{"formula": "H-substituted R3m InGaZnO4 (O-site fraction 1.56%, dopant density 7.7×10²⁰ cm⁻³)", "case": "crystal with Ga and Zn in separate layers, periodic array of neutral dopants, site beside 1 Ga and 3 Zn, at the undoped r2SCAN lattice, no spin-orbit coupling", "xc": "TASK on r²SCAN geometries", "remark": "not checked against measurements", "computed forbidden energy gap of the dopant-free host [eV]": 2.672}
{"formula": "R3m InGaZnO4 with 25% of the In atoms replaced by Sn (3.1×10²¹ cm⁻³)", "case": "crystal with Ga and Zn in separate layers, periodic array of neutral dopants, at the undoped r2SCAN lattice, no spin-orbit coupling", "xc": "TASK on r²SCAN geometries", "remark": "not checked against measurements", "computed forbidden energy gap of the dopant-free host [eV]": 2.669}
{"formula": "GaN:O (P6₃mc) with [O] = 6.1×10²⁰ cm⁻³ (1.39% of N sites)", "case": "periodic array of neutral dopants, at the undoped r2SCAN lattice, no spin-orbit coupling", "xc": "LAK on r²SCAN geometries", "remark": "not checked against measurements", "computed forbidden energy gap of the dopant-free host [eV]": 2.699}
{"formula": "bulk GaAs (F-43m) in which 1.56% of the gallium sites are occupied by germanium (impurity density 3.4×10²⁰ cm⁻³)", "case": "periodic array of neutral dopants, at the undoped r2SCAN lattice, no spin-orbit coupling", "xc": "TASK on r²SCAN geometries", "remark": "not checked against measurements", "computed forbidden energy gap of the dopant-free host [eV]": 1.543}
{"formula": "bulk GaAs (F-43m) in which 1.56% of the gallium sites are occupied by silicon (impurity density 3.4×10²⁰ cm⁻³)", "case": "periodic array of neutral dopants, at the undoped r2SCAN lattice, no spin-orbit coupling", "xc": "r²SCAN", "remark": "not checked against measurements", "computed forbidden energy gap of the dopant-free host [eV]": 0.925}
{"formula": "GaAs (F-43m) with Ge on 3.7% of the As sites (8.1×10²⁰ cm⁻³)", "case": "periodic array of neutral dopants, at the undoped r2SCAN lattice, no spin-orbit coupling", "xc": "r²SCAN", "remark": "not checked against measurements", "computed forbidden energy gap of the dopant-free host [eV]": 0.926}
{"formula": "B-doped Ge (Fd-3m, 6.8×10²⁰ cm⁻³, 1.56 at.% substitutional B)", "case": "periodic array of neutral dopants, at the undoped r2SCAN lattice, no spin-orbit coupling, conduction band edge taken at L", "xc": "HSE06 on r²SCAN geometries", "remark": "not checked against measurements; the band edge that is followed isn't the host's outermost in this method", "computed forbidden energy gap of the dopant-free host [eV]": 0.734}
{"formula": "4H polytype of SiC (P6₃mc) in which germanium occupies 0.781% of the silicon sites (3.8×10²⁰ dopants per cm³)", "case": "periodic array of neutral dopants, site beside 4 C (hexagonal), at the undoped r2SCAN lattice, site symmetry 3m, no spin-orbit coupling", "xc": "r²SCAN", "remark": "not checked against measurements", "computed forbidden energy gap of the dopant-free host [eV]": 2.605}
{"formula": "β polymorph of Ga2O3 (C2/m) with 6.3×10²⁰ tungsten atoms per cm³ in place of 1.67% of its gallium atoms", "case": "periodic array of neutral dopants, site beside 6 O, at the undoped r2SCAN lattice, site symmetry m, no spin-orbit coupling", "xc": "LAK on r²SCAN geometries", "remark": "not checked against measurements", "computed forbidden energy gap of the dopant-free host [eV]": 3.245}
{"formula": "F-43m SiGe with [Al_Ge] = 1.5×10²¹ cm⁻³ (6.25% of Ge sites)", "case": "ordered alloy, periodic array of neutral dopants, at the undoped r2SCAN lattice, no spin-orbit coupling", "xc": "TASK on r²SCAN geometries", "remark": "not checked against measurements", "computed forbidden energy gap of the dopant-free host [eV]": 1.105}
{"formula": "R3m InGaZnO4 with 6.25% of the O atoms replaced by S (3.1×10²¹ cm⁻³)", "case": "crystal with Ga and Zn in separate layers, periodic array of neutral dopants, site beside 1 Ga and 3 Zn, at the undoped r2SCAN lattice, site symmetry 3m, no spin-orbit coupling", "xc": "HSE06 on r²SCAN geometries", "remark": "not checked against measurements", "computed forbidden energy gap of the dopant-free host [eV]": 2.996}
{"formula": "InP (F-43m) with Be on 3.7% of the In sites (7.3×10²⁰ cm⁻³)", "case": "periodic array of neutral dopants, at the undoped r2SCAN+rVV10 lattice, no spin-orbit coupling", "xc": "r²SCAN", "remark": "not checked against measurements", "computed forbidden energy gap of the dopant-free host [eV]": 1.076}